Simulation summary

With LDA, we obtain for a (001) slab of Al9Rh2 (about 9 Å thick) an electron work function of 4.3 eV. With PBEsol, we obtain for monoclinic Ru3OsP8 (C2/m) a polycrystalline longitudinal sound velocity of 7.619 km/s, a transverse acoustic velocity vT in polycrystalline form of 4.607 km/s and a Debye temperature derived from elastic moduli of 623.8 K. With SevenNet-l3i5 (machine-learned potential), we obtain for Li substituting for Zn in Mg4ZnO5 (R-3m) (1 in 4) a substitutional energy of -0.5 eV. With PBEsol, we obtain for trigonal Si2CGe (P3m1) a lattice parameter a of 3.421 Å and a lattice parameter c of 5.923 Å.